Simulation summary

Within rSCAN, PbCsI2Cl (P4/mmm) is found to have a CBM effective mass of 0.19 m₀.

a SnCSi6(11-20) slab (R3m) (11.3-Å-thick slab) was studied in PET-OMat-S (machine-learned potential), where its surface formation energy equals 0.93 J/m².

A free-standing 2D crystal of Cr2SbBr2I (Pmm2) (2-layer-thick film) was studied in HSE03, where its calculated bandgap energy equals 0.00 eV.

Within GGA-PBEsol, Sc3AlO6 (scandium aluminum oxide) (R3) (remark: doubtful) is found to have a hole eff. mass (directional harmonic avg.) of 1.343 m₀.

a polar orthorhombic HfO2(100) slab (Pca21) (10.5-Å-thick slab) was studied in PW91, where its E_vac − E_CBM equals 2.82 eV. Measurements on HfO2 (phase not stated) find an electron affinity of 2.7 eV.

Within HSE06@PBE, Al substituting for Ga in GaBP2 (R3m) (1 in 7) (remark: doubtful) is found to have a calculated widest DOS gap near the Fermi level E_F of 1.228 eV and a calculated ε(lowest unoccupied) − ε(highest occupied) of 1.228 eV.

Within DFT-LDA, a NiAs-type CrTe(11-20) slab (P63/mmc) (4.0-Å-thick slab) is found to have an average DOS within approximately ±0.4 eV of the Fermi level of 0.884 states/eV per atom, a spin polarization P close to the Fermi level of 37.41 % and a max. atomic spin moment m_s of 3.813 μB.

Within HSE06@PBE, GaAlS3 (gallium aluminum sulfide) (C2/m) is found to have a calculated bandgap energy of 1.79 eV.